First-principles data

TlMnAsI6 [P312], (11-20) face, thickness t = 7.3 Å by GAM -> electron affinity 3.78 eV
ordered Ga0.6Al0.4P [Imm2], (1 0 0) face, thickness t = 7.7 Å by r2SCAN -> electron affinity 4.15 eV
Sc2As2STe5, sheet by HSE06 (remark: doubtful) -> electron affinity 4.37 eV
SrCuSeF [P4/nmm], (1 0 0) face, thickness t = 6.0 Å by PBEsol -> electron affinity 2.37 eV